Relaxed structures from a DFT study of these cases:
- the reaction In(CF3COO)2* + F* + CF3COOH(g) → In(CF3COO)3* + HF(g) at a top In atom (originally bonded to 6 F) on InF3(01-12)
- the reaction In(CF3COO)3* → In vacancy + In(CF3COO)3(g) at a top In atom (originally bonded to 6 F) on InF3(01-12)
- the reaction In* + 3 F* → In vacancy + InF3(g) at a top In atom (originally bonded to 6 F) on InF3(01-12)
- the reaction In* + 3 F* + 3 CF3COOH(g) → In vacancy + In(CF3COO)3(g) + 3 HF(g) at a top In atom (originally bonded to 6 F) on InF3(01-12)
- the vacancy left by removing a top In atom (originally bonded to 6 F) and 3 F on InF3(01-12)
- the etch reaction InF3(s) + 3 CF3COOH(g) → In(CF3COO)3(g) + 3 HF(g) of bulk InF3 (R-3c)
- a top In atom (originally bonded to 6 F) carrying 2 CF3COO (the surface has 2 F fewer) on InF3(01-12)
- a top In atom (originally bonded to 6 F) carrying 3 CF3COO (the surface has 3 F fewer) on InF3(01-12)

They can include metastable forms and reference structures, such as a clean host or a free molecule. Learned potentials proposed many of the starting structures, and made any amorphous part.

A slab (C6F78In24O6), relaxed in r2SCAN+rVV10 with the first 24 atoms held:
114
Lattice="11.4597 0 0 5.7299 10.2496 0 0 0 30" pbc="T T F"
F 4.925 1.24 6.003
F 10.655 1.24 6.003
F 7.801 6.435 6
F 13.531 6.436 6
F 10.554 8.828 6.565
F 16.284 8.828 6.565
F 7.689 9.105 6.56
F 13.419 9.105 6.56
F 5.389 3.709 6.727
F 11.118 3.709 6.727
F 2.524 3.971 6.723
F 8.254 3.971 6.723
In 0.406 0.037 7.272
In 6.136 0.037 7.272
F 1.966 1.437 7.312
F 7.696 1.437 7.312
In 3.796 2.465 7.317
In 9.526 2.465 7.317
In 6.662 5.218 7.319
In 12.392 5.218 7.319
F 4.825 6.239 7.313
F 10.555 6.239 7.314
In 9 7.645 7.278
In 14.73 7.645 7.277
F 7.523 6.758 8.448
F 4.706 0.948 8.469
F 10.489 1.035 8.492
F 13.284 6.72 8.457
F 9.622 8.4 9.116
F 15.332 8.399 9.125
F 12.479 9.479 9.086
F 3.72 3.27 9.237
F 9.457 3.384 9.17
F 6.623 4.332 9.191
F 12.355 4.284 9.17
F 6.76 9.68 9.201
F 8.689 0.921 10.446
F 11.599 6.81 10.505
F 5.922 1.776 10.633
F 8.792 5.949 10.559
F 14.492 5.959 10.589
F 5.863 6.819 10.565
F 3.02 0.873 10.782
F 11.704 1.763 10.807
In 6.919 0.005 10.988
In 9.815 2.558 11.052
In 6.959 5.136 11.096
In 12.656 5.107 11.059
In 9.806 7.671 11.062
In 15.516 7.674 11.08
In 4.105 2.58 11.207
In 6.941 10.237 11.259
F 10.79 4.326 11.506
F 8.054 3.468 11.639
F 5.103 4.35 11.563
F 7.996 8.493 11.6
F 13.746 8.619 11.631
F 10.892 9.362 11.61
F 16.551 9.38 11.629
F 2.329 3.498 11.695
F 7.175 0.856 12.873
F 9.883 1.739 12.982
F 7.363 5.934 12.983
F 12.911 5.915 12.955
F 4.269 6.861 12.981
F 10.135 6.921 12.976
F 4.38 1.902 13.183
F 1.391 0.481 13.284
F 12.01 3.392 13.595
F 6.394 3.56 13.7
F 9.115 9.211 14.312
F 6.273 8.366 14.401
F 12.119 8.672 14.433
F 14.885 9.196 14.359
F 3.418 4.09 14.476
In 7.536 0.101 14.705
F 9.314 4.085 14.69
In 12.99 4.861 14.74
In 10.587 2.454 14.8
In 7.454 4.99 14.831
In 4.461 7.466 14.937
In 10.312 7.635 14.895
In 4.979 2.788 15.005
In 7.409 9.899 15.279
F 5.614 5.818 15.391
F 11.383 5.963 15.379
F 11.311 0.691 15.497
F 5.861 0.937 15.531
F 8.765 1.524 15.513
F 14.159 6.447 15.467
F 8.529 6.625 15.514
O 2.574 1.593 15.716
F 11.944 3.516 16.053
F 6.642 3.597 16.161
C 2.927 2.144 16.791
O 10.722 8.286 16.842
O 3.983 2.809 16.898
O 15.87 8.265 16.894
O 6.543 8.984 17.084
O 9.009 9.732 17.052
C 10.051 9.182 17.422
C 5.399 8.753 17.501
F 0.911 1.472 17.883
C 2.05 2.138 18.073
F 13.224 3.398 18.408
F 5.276 0.696 18.665
C 10.657 9.654 18.773
C 5.098 9.117 18.98
F 15.744 10.186 18.996
F 2.704 1.582 19.086
F 11.744 8.959 19.098
F 15.94 8.11 19.599
F 6.205 9.415 19.649
F 9.764 9.529 19.755

A slab (C6F78In24O6), relaxed in r2SCAN+rVV10 with the first 24 atoms held:
114
Lattice="11.4597 0 0 5.7299 10.2496 0 0 0 30" pbc="T T F"
F 4.925 1.24 6.003
F 10.655 1.24 6.003
F 7.801 6.435 6
F 13.531 6.436 6
F 10.554 8.828 6.565
F 16.284 8.828 6.565
F 7.689 9.105 6.56
F 13.419 9.105 6.56
F 5.389 3.709 6.727
F 11.118 3.709 6.727
F 2.524 3.971 6.723
F 8.254 3.971 6.723
In 0.406 0.037 7.272
In 6.136 0.037 7.272
F 1.966 1.437 7.312
F 7.696 1.437 7.312
In 3.796 2.465 7.317
In 9.526 2.465 7.317
In 6.662 5.218 7.319
In 12.392 5.218 7.319
F 4.825 6.239 7.313
F 10.555 6.239 7.314
In 9 7.645 7.278
In 14.73 7.645 7.277
F 7.523 6.758 8.448
F 4.706 0.948 8.469
F 10.489 1.035 8.491
F 13.283 6.72 8.457
F 9.622 8.4 9.116
F 15.332 8.4 9.124
F 12.479 9.479 9.086
F 3.72 3.27 9.237
F 9.457 3.384 9.17
F 6.623 4.332 9.191
F 12.355 4.284 9.171
F 6.759 9.679 9.201
F 8.69 0.921 10.446
F 11.599 6.81 10.505
F 5.922 1.777 10.633
F 8.791 5.949 10.56
F 14.492 5.959 10.589
F 5.863 6.82 10.564
F 3.02 0.873 10.781
F 11.703 1.763 10.806
In 6.919 0.006 10.988
In 9.815 2.559 11.052
In 6.958 5.137 11.096
In 12.656 5.108 11.06
In 9.806 7.671 11.062
In 15.516 7.675 11.079
In 4.105 2.581 11.207
In 6.941 10.237 11.258
F 10.79 4.326 11.506
F 8.054 3.469 11.639
F 5.102 4.351 11.563
F 7.996 8.494 11.6
F 13.746 8.619 11.631
F 10.892 9.363 11.609
F 16.552 9.379 11.63
F 2.329 3.498 11.695
F 7.176 0.857 12.872
F 9.883 1.742 12.983
F 7.362 5.936 12.982
F 12.912 5.917 12.955
F 4.269 6.861 12.979
F 10.134 6.923 12.977
F 4.379 1.904 13.184
F 1.391 0.481 13.284
F 12.011 3.394 13.596
F 6.394 3.562 13.7
F 9.115 9.215 14.31
F 6.274 8.365 14.406
F 12.119 8.675 14.433
F 14.885 9.197 14.36
F 3.418 4.092 14.481
In 7.536 0.103 14.704
F 9.314 4.088 14.689
In 12.989 4.864 14.741
In 10.587 2.458 14.802
In 7.454 4.992 14.83
In 4.46 7.466 14.935
In 10.311 7.639 14.896
In 4.98 2.789 15.005
In 7.409 9.902 15.278
F 5.613 5.818 15.39
F 11.382 5.967 15.377
F 11.31 0.693 15.495
F 5.862 0.938 15.53
F 8.764 1.527 15.514
F 14.158 6.45 15.468
F 8.528 6.629 15.513
O 2.568 1.598 15.716
F 11.942 3.522 16.055
F 6.643 3.599 16.16
C 2.925 2.145 16.791
O 10.721 8.282 16.846
O 3.984 2.805 16.899
O 15.881 8.266 16.891
O 9.014 9.738 17.046
O 6.55 8.997 17.09
C 10.048 9.179 17.425
C 5.407 8.757 17.502
F 0.903 1.49 17.885
C 2.049 2.144 18.074
F 13.236 3.407 18.411
F 5.279 0.675 18.688
C 10.641 9.638 18.786
C 5.1 9.114 18.981
F 15.765 10.198 18.995
F 2.698 1.579 19.085
F 11.712 8.926 19.126
F 15.92 8.115 19.589
F 6.206 9.39 19.66
F 9.73 9.522 19.753

A slab (C6F78In24O6), relaxed in r2SCAN+rVV10 with the first 24 atoms held:
114
Lattice="11.4597 0 0 5.7299 10.2496 0 0 0 30" pbc="T T F"
F 4.925 1.24 6.003
F 10.655 1.24 6.003
F 7.801 6.435 6
F 13.531 6.436 6
F 10.554 8.828 6.565
F 16.284 8.828 6.565
F 7.689 9.105 6.56
F 13.419 9.105 6.56
F 5.389 3.709 6.727
F 11.118 3.709 6.727
F 2.524 3.971 6.723
F 8.254 3.971 6.723
In 0.406 0.037 7.272
In 6.136 0.037 7.272
F 1.966 1.437 7.312
F 7.696 1.437 7.312
In 3.796 2.465 7.317
In 9.526 2.465 7.317
In 6.662 5.218 7.319
In 12.392 5.218 7.319
F 4.825 6.239 7.313
F 10.555 6.239 7.314
In 9 7.645 7.278
In 14.73 7.645 7.277
F 7.515 6.762 8.446
F 4.711 0.964 8.473
F 10.478 1.011 8.488
F 13.277 6.723 8.455
F 9.615 8.401 9.116
F 12.493 9.533 9.105
F 6.794 9.626 9.148
F 3.712 3.301 9.219
F 9.467 3.366 9.183
F 6.634 4.332 9.191
F 12.358 4.303 9.185
F 15.342 8.344 9.15
F 8.714 0.922 10.51
F 8.788 5.958 10.545
F 11.605 6.809 10.523
F 5.953 1.801 10.639
F 14.498 5.965 10.621
F 5.872 6.842 10.612
F 3.017 0.897 10.704
F 11.712 1.79 10.742
In 6.927 0.021 11.036
In 1.214 0.007 11.143
In 9.827 2.572 11.083
In 6.958 5.139 11.095
In 12.67 5.116 11.082
In 9.806 7.672 11.06
In 4.112 2.591 11.163
In 15.519 7.676 11.15
F 10.813 4.331 11.541
F 5.079 4.375 11.506
F 16.578 9.409 11.545
F 8.019 8.557 11.624
F 13.71 8.582 11.612
F 10.868 9.381 11.569
F 2.33 3.482 11.705
F 8.068 3.491 11.664
F 7.219 0.803 12.941
F 7.366 6.012 12.949
F 10.123 6.836 12.943
F 9.984 1.825 13.033
F 12.946 5.875 13.012
F 4.449 1.81 13.09
F 4.228 6.885 13.077
F 1.356 0.617 13.18
F 6.33 3.71 13.625
F 11.993 3.401 13.685
F 15.19 9.383 13.904
F 12.058 8.607 14.181
F 9.236 9.228 14.151
F 6.236 8.403 14.342
F 3.402 3.838 14.478
In 13.406 10.113 14.708
F 9.244 4.137 14.81
In 13.075 4.817 14.792
In 7.361 5.116 14.812
In 10.372 7.614 14.828
In 10.549 2.536 14.905
In 5.096 2.655 14.897
In 4.32 7.675 15.021
In 7.472 9.896 14.965
F 8.813 1.475 15.435
F 8.574 6.661 15.426
F 6.005 0.861 15.455
F 11.513 6.028 15.462
F 5.663 6.138 15.513
F 14.395 6.183 15.59
O 11.371 0.652 15.802
O 2.84 1.337 15.772
F 14.066 8.671 16.014
F 12.047 3.47 16.132
F 6.615 3.667 16.086
C 16.493 10.207 16.714
C 3.226 1.919 16.819
O 10.153 8.387 16.81
O 5.031 8.986 16.779
O 4.218 2.67 16.859
O 7.976 9.01 16.865
C 9.041 8.573 17.355
F 10.152 2.062 17.686
F 8.732 0.426 17.873
C 10.023 0.731 17.85
F 1.364 1.133 18.1
C 2.546 1.738 18.191
F 2.379 2.909 18.79
C 8.97 8.147 18.845
F 3.348 0.973 18.948
F 8.909 6.806 18.879
F 10.545 0.396 19.024
F 10.056 8.538 19.507
F 7.893 8.632 19.453

A slab (C6F78In24O6), relaxed in r2SCAN+rVV10 with the first 24 atoms held:
114
Lattice="11.4597 0 0 5.7299 10.2496 0 0 0 30" pbc="T T F"
F 4.925 1.24 6.003
F 10.655 1.24 6.003
F 7.801 6.435 6
F 13.531 6.436 6
F 10.554 8.828 6.565
F 16.284 8.828 6.565
F 7.689 9.105 6.56
F 13.419 9.105 6.56
F 5.389 3.709 6.727
F 11.118 3.709 6.727
F 2.524 3.971 6.723
F 8.254 3.971 6.723
In 0.406 0.037 7.272
In 6.136 0.037 7.272
F 1.966 1.437 7.312
F 7.696 1.437 7.312
In 3.796 2.465 7.317
In 9.526 2.465 7.317
In 6.662 5.218 7.319
In 12.392 5.218 7.319
F 4.825 6.239 7.313
F 10.555 6.239 7.314
In 9 7.645 7.278
In 14.73 7.645 7.277
F 4.698 0.954 8.466
F 10.499 1.047 8.499
F 7.589 6.7 8.488
F 13.329 6.677 8.473
F 9.63 8.401 9.093
F 15.335 8.388 9.126
F 12.507 9.494 9.07
F 9.443 3.338 9.217
F 3.719 3.353 9.187
F 12.33 4.265 9.17
F 6.601 4.354 9.198
F 6.716 9.643 9.192
F 11.55 6.719 10.389
F 2.897 0.928 10.556
F 8.724 0.875 10.616
F 5.928 1.785 10.562
F 14.518 5.926 10.648
F 5.815 6.819 10.625
F 8.802 5.885 10.741
In 6.875 0.006 10.99
F 11.58 1.692 11.04
In 9.824 7.661 11.029
In 4.066 2.559 11.095
In 6.911 5.141 11.121
In 12.661 5.101 11.053
In 15.466 7.7 11.103
In 9.745 2.588 11.152
In 6.951 10.189 11.254
F 7.966 8.399 11.488
F 13.614 8.532 11.514
F 10.772 9.442 11.46
F 7.935 3.419 11.621
F 5.107 4.275 11.571
F 16.536 9.385 11.626
F 2.27 3.441 11.661
F 10.86 4.245 11.651
F 7.021 0.676 12.917
F 10.501 7.06 12.891
F 4.276 1.733 12.962
F 12.923 5.82 12.987
F 7.107 5.725 13.126
F 4.069 7.158 13.1
F 1.716 0.297 13.231
F 9.516 2.075 13.299
F 6.408 3.096 13.892
F 3.853 4.27 13.909
F 12.177 3.252 13.979
F 9.465 4.729 14.008
F 8.401 8.054 14.299
F 5.686 9.157 14.45
In 7.881 1.154 14.679
In 13.451 4.784 14.695
F 14.13 9.36 14.655
In 9.891 6.666 14.805
In 4.506 2.49 14.905
In 10.398 3.117 15.027
In 6.888 4.826 14.994
In 15.614 7.918 15.031
F 3.421 0.796 15.273
In 7.559 9.705 15.257
F 11.477 5.286 15.431
F 5.626 6.42 15.367
F 6.043 1.106 15.549
F 14.153 6.511 15.548
F 8.254 3.187 15.598
F 9.658 1.199 15.685
O 11.068 7.969 15.916
O 0.795 1.241 15.966
F 2.763 3.333 15.966
F 8.353 5.898 16.015
F 5.526 3.804 16.193
C 10.458 8.762 16.709
O 9.254 8.995 16.763
C 12.139 2.033 16.916
O 11.372 3.037 16.905
O 15.889 8.416 17.058
O 6.655 8.846 17.062
F 12.651 9.487 17.372
C 5.564 8.563 17.582
C 11.381 9.395 17.784
F 5.228 0.354 18.139
F 2.512 1.056 18.057
C 1.427 1.8 18.245
F 1.774 2.944 18.817
F 11.355 8.602 18.865
F 12.053 1.141 19.07
C 5.566 8.305 19.113
F 5.268 7.014 19.328
F 6.748 8.561 19.66
F 16.099 9.056 19.714
